DFT results

When Rh1 Ta1 Ti1 V1 (P4mm, tetragonal) is calculated with DFT-r2SCAN, the formation energy is -0.42 eV per atom.
When Mn1 O4 Sn1 Zn1 (P4122, tetragonal) is calculated with r2SCAN+U, the electrons per atom (filled shells, Sn 5p) is 0.9, the band centre from the valence band top (filled shells, Sn 5p) is -4.68 eV, the electrons per atom (filled shells, O 2p) is 5.2 and the band centre from the valence band top (filled shells, O 2p) is -3.24 eV.
When Cl2 Co2 O3 Te1 (P21/m, monoclinic) is calculated with r2SCAN+U+rVV10, the mean Bader basin volume (Co) is 9.7 Å³, the mean Bader basin volume (Te) is 19.6 Å³, the mean Bader basin volume (Cl) is 27.0 Å³ and the mean Bader basin volume (O) is 12.8 Å³.
We ran r2SCAN+rVV10 on Br5 Cd1 K1 Rb2 (I4/mcm, tetragonal) and found that its electrons per atom (filled shells, Rb 4p) is 6.0, its band centre from the valence band top (filled shells, Rb 4p) is -9.53 eV, its electrons per atom (filled shells, K 3p) is 6.0, its band centre from the valence band top (filled shells, K 3p) is -12.75 eV, its electrons per atom (filled shells, Cd 4d) is 10 and its band centre from the valence band top (filled shells, Cd 4d) is -7.62 eV.
We ran r2SCAN+rVV10 on YMnInSe3 (P21/m) and found that its energy above hull is 70 meV/atom, its cohesive energy is 4.36 eV/atom and its density is 4.98 g/cm³.
When Am1 Fe2 O9 Ra3 (P-3m1, trigonal) is calculated with r2SCAN+U, the nearest neighbours (Fe–O) is 1.99 Å, the nearest neighbours (Am–O) is 2.09 Å and the nearest neighbours (Ra–O) is 2.90 Å.
When C9H14N4O (P-1, triclinic) is calculated with r2SCAN+rVV10, the elastic constant (C24) is -3.0 GPa, the elastic constant (C25) is 0.4 GPa, the elastic constant (C26) is -0.6 GPa, the elastic constant (C34) is 3.5 GPa, the elastic constant (C35) is 8.0 GPa and the elastic constant (C36) is -3.9 GPa.
We ran DFT-r2SCAN on In3 S6 Y1 (P21/m, monoclinic) and found that its volume is 21.8 Å³ per atom.
We ran DFT-r2SCAN on Ni2In-type MnCoSi (P63/mmc, hexagonal) and found that its absorption of a small sphere in water (400 to 700 nm) is 17 μm²/μm³ and its absorption of a small sphere in water (700 to 1350 nm) is 4.8 μm²/μm³.
We ran r2SCAN+rVV10 on Eu1 K3 P2 S8 (P21, monoclinic) and found that its volume is 25.2 Å³ per atom.
When Cd2 Ge3 O8 (C2/m, monoclinic) is calculated with DFT-HSE06, the computed band gap is 3.60 eV.
When S2 Ta1 V5 (Immm, orthorhombic) is calculated with DFT-r2SCAN, the largest spin moment within a sphere is 0.35 μB.
When Mo1 O6 W1 Zn2 (P21/c, monoclinic) is calculated with r2SCAN+U, the sizes of spin moments (with spin-orbit coupling, W) is 0.49 μB, the sizes of spin moments (with spin-orbit coupling, Mo) is 1.74 μB and the net spin moment (with spin-orbit coupling) is 3.97 μB per formula unit.
We ran r2SCAN+rVV10 on Al2 Bi1 P1 (I-42d, tetragonal) and found that its electron density of states mass is 0.50 m_e, its effective density of conduction states at 300 K is 8.8e+18 per cm³, its distance to the next conduction band is 0.00 eV, its hole mass is 0.55 m_e, its hole density of states mass is 0.69 m_e and its effective density of valence states at 300 K is 1.5e+19 per cm³.
We ran DFT-r2SCAN on Rh3 Ti2 Zn1 (P-3m1, trigonal) and found that its absorption of a small sphere in water (400 to 700 nm) is 8.4 μm²/μm³ and its absorption of a small sphere in water (700 to 1350 nm) is 4.5 μm²/μm³.
We ran r2SCAN + spin-orbit coupling on RbMgScSe3 (P21/m) and found that its r2SCAN gap with the coupling is 2.10 eV.